{"formula": "trigonal Ba3 Bi1 O9 Ru2", "sg": "P-3m1", "case": "nitrogen on the oxygen site (next to 1 Ru), substituted fraction x = 1/18", "xc": "optB88-vdW", "D(E) averaged from about 0.4 eV below to about 0.4 eV above EF [states/eV per atom]": 0.570}
{"formula": "Y3NiIn2Ga3", "sg": "P31m", "case": "Cd substituting for Ga, 1 in 9", "xc": "DFT (PBEsol)", "D(E) averaged from about 0.4 eV below to about 0.4 eV above EF [states/eV per atom]": 0.401}
{"formula": "monoclinic Pd6 Sn1 Te2", "sg": "Cm", "xc": "DFT (PBEsol)", "D(E) averaged from about 0.4 eV below to about 0.4 eV above EF [states/eV per atom]": 0.452}
{"formula": "θ-MnN", "case": "chromium on the manganese site, substituted fraction x = 1/16", "xc": "HISS", "D(E) averaged from about 0.4 eV below to about 0.4 eV above EF [states/eV per atom]": 0.161, "near-EF spin polarization [%]": 18.32, "net μ_spin per cell [Bohr magnetons]": 0.639, "max. atomic spin moment ms [Bohr magnetons]": 3.774}
{"formula": "Sr3Ag8In3", "sg": "C2/m", "xc": "DFT (PBEsol)", "D(E) averaged from about 0.4 eV below to about 0.4 eV above EF [states/eV per atom]": 0.447}
{"formula": "La4AgAl", "sg": "P4/mmm", "case": "neutral Al-on-La antisite (next to 4 Ag, 1 Al and 9 La), 24-atom cell", "xc": "HSE06 hybrid DFT", "D(E) averaged from about 0.4 eV below to about 0.4 eV above EF [states/eV per atom]": 0.882}
{"formula": "LaRu2AlO6", "sg": "Pmn21", "xc": "HSE06 hybrid DFT", "D(E) averaged from about 0.4 eV below to about 0.4 eV above EF [states/eV per atom]": 0.270}
{"formula": "Ca2Ni3AlSi4", "sg": "P-4m2", "case": "neutral Ni vacancy (5-fold site), 30-atom cell", "xc": "HISS", "D(E) averaged from about 0.4 eV below to about 0.4 eV above EF [states/eV per atom]": 0.290}
{"formula": "tetragonal Al2 Mn4 Ta1 Ti1", "sg": "P4/mmm", "xc": "TM", "remark": "doubtful", "D(E) averaged from about 0.4 eV below to about 0.4 eV above EF [states/eV per atom]": 0.640, "near-EF spin polarization [%]": -89.74, "max. atomic spin moment ms [Bohr magnetons]": 1.492}
{"formula": "Hf2Pt2Se3Te5", "sg": "P1", "case": "Fe substituting for Pt (site 2 of 2), 1 in 4", "xc": "r²SCAN+rVV10", "D(E) averaged from about 0.4 eV below to about 0.4 eV above EF [states/eV per atom]": 0.252, "near-EF spin polarization [%]": -10.67, "net μ_spin per cell [Bohr magnetons]": 1.724, "max. atomic spin moment ms [Bohr magnetons]": 2.145}
{"formula": "monoclinic S8 Sn2 Ti1 Zr1", "sg": "P2/m", "case": "tellurium on the sulfur site (next to 2 Sn and 1 Zr), substituted fraction x = 1/16", "xc": "r²SCAN+D3(BJ)", "D(E) averaged from about 0.4 eV below to about 0.4 eV above EF [states/eV per atom]": 0.172}
{"formula": "AlB2-type TiB2", "sg": "P6/mmm", "case": "Pb substituting for Ti, 5.56% Pb", "xc": "mBEEF", "D(E) averaged from about 0.4 eV below to about 0.4 eV above EF [states/eV per atom]": 0.174}
{"formula": "tetragonal Si2 Y3", "sg": "P4/mbm", "case": "neutral helium interstitial, 30 atoms per supercell", "xc": "DFT (PBEsol)", "D(E) averaged from about 0.4 eV below to about 0.4 eV above EF [states/eV per atom]": 0.834}
{"formula": "trigonal Hf2 N1", "sg": "P-3m1", "xc": "OFR2", "D(E) averaged from about 0.4 eV below to about 0.4 eV above EF [states/eV per atom]": 0.644}
{"formula": "trigonal Nb1 Se3 Te1 W1", "sg": "P3m1", "case": "neutral selenium vacancy (site 2 of 6), 48 atoms per supercell", "xc": "HISS", "remark": "doubtful: the cells may differ in a second way, such as a distortion that only some of them made, so their differences needn't come from the stated change", "D(E) averaged from about 0.4 eV below to about 0.4 eV above EF [states/eV per atom]": 0.348}
{"formula": "rhombohedral Ag1 Ba2 Sr1", "sg": "R3m", "xc": "HSEsol", "D(E) averaged from about 0.4 eV below to about 0.4 eV above EF [states/eV per atom]": 1.029}
{"formula": "tetragonal Pd12 Sn3 Ta1", "sg": "P4/mmm", "case": "antimony on the tin site (site 2 of 2), substituted fraction x = 1/6", "xc": "GAM", "D(E) averaged from about 0.4 eV below to about 0.4 eV above EF [states/eV per atom]": 0.367}
{"formula": "hexagonal Ge2 Pd3 Pt3 Si1", "sg": "P-6", "xc": "r²SCAN+SOC", "D(E) averaged from about 0.4 eV below to about 0.4 eV above EF [states/eV per atom]": 0.218}
{"formula": "monoclinic Au2 Ca4 Sr1", "sg": "P21/m", "xc": "HSE12s+SOC", "D(E) averaged from about 0.4 eV below to about 0.4 eV above EF [states/eV per atom]": 0.656}
{"formula": "cubic Ce1 Ni2", "sg": "Fd-3m", "case": "platinum on the nickel site, substituted fraction x = 1/16", "xc": "HSE06 hybrid DFT", "D(E) averaged from about 0.4 eV below to about 0.4 eV above EF [states/eV per atom]": 0.956}
{"formula": "monoclinic Pd7 Si2 Sr3", "sg": "C2/m", "xc": "HSE06 hybrid DFT", "D(E) averaged from about 0.4 eV below to about 0.4 eV above EF [states/eV per atom]": 0.310}
{"formula": "monoclinic Pd5 Pt3 Zn3", "sg": "Cm", "xc": "DFT (PBEsol)", "D(E) averaged from about 0.4 eV below to about 0.4 eV above EF [states/eV per atom]": 0.838, "mixing energy relative to Pd8Zn3 and Pt8Zn3 in the C2/m structure [meV per atom]": -2.699}
{"formula": "rhombohedral Ba2 O6 Ru1 Sr1", "sg": "R-3", "case": "sulfur on the oxygen site, substituted fraction x = 1/18", "xc": "HSE03", "remark": "not the ground state", "D(E) averaged from about 0.4 eV below to about 0.4 eV above EF [states/eV per atom]": 0.038, "near-EF spin polarization [%]": 47.24, "net μ_spin per cell [Bohr magnetons]": 6, "max. atomic spin moment ms [Bohr magnetons]": 1.180}
{"formula": "cubic C1 Hf1 N3 Zr3", "sg": "Pm-3m", "case": "neutral nitrogen vacancy, 32 atoms per supercell", "xc": "HISS", "D(E) averaged from about 0.4 eV below to about 0.4 eV above EF [states/eV per atom]": 0.248}
{"formula": "VIr3", "sg": "Pm-3m", "xc": "vdW-DF2", "D(E) averaged from about 0.4 eV below to about 0.4 eV above EF [states/eV per atom]": 0.695}
{"formula": "trigonal C1 N2 Nb2 Ta1", "sg": "P3m1", "case": "neutral carbon vacancy (site 1 of 2), 48 atoms per supercell", "xc": "optB88-vdW", "D(E) averaged from about 0.4 eV below to about 0.4 eV above EF [states/eV per atom]": 0.339}
{"formula": "tetragonal Co2 Ge2 Nb1", "sg": "I4/mmm", "xc": "DFT-LDA", "D(E) averaged from about 0.4 eV below to about 0.4 eV above EF [states/eV per atom]": 0.790}
{"formula": "Ge6C", "sg": "R3m", "case": "neutral C interstitial, 42-atom cell", "xc": "HSE12s", "D(E) averaged from about 0.4 eV below to about 0.4 eV above EF [states/eV per atom]": 0.046}
{"formula": "monoclinic Bi1 S2 Sc1", "sg": "C2/c", "xc": "DFT (PBEsol)", "D(E) averaged from about 0.4 eV below to about 0.4 eV above EF [states/eV per atom]": 0.146}
{"formula": "HfIrNi2Ge2", "sg": "P4mm", "xc": "DFT (PBEsol)", "D(E) averaged from about 0.4 eV below to about 0.4 eV above EF [states/eV per atom]": 0.741}
{"formula": "pyrochlore iridate Lu2Ir2O7", "case": "nitrogen on the oxygen site (next to 4 Lu), substituted fraction x = 1/28", "xc": "DFT (PBEsol)", "D(E) averaged from about 0.4 eV below to about 0.4 eV above EF [states/eV per atom]": 0.449}
{"formula": "YRh2NiB", "sg": "P2/m", "case": "Ga substituting for B, 1 in 6", "xc": "SOGGA", "D(E) averaged from about 0.4 eV below to about 0.4 eV above EF [states/eV per atom]": 0.193}